Task: estimate the DFT-PBEsol result for N diffusion along the [1$\bar{1}$00] symmetric tilt boundary with a (11$\bar{2}$4) boundary plane in hcp Ru (remark: the same calculation in r2SCAN missed its lab check).
Answer: energy of N in the substitutional position above its ground-state configuration there 1.07 eV and energy of N in the interstitial position above its ground-state configuration there 0.00 eV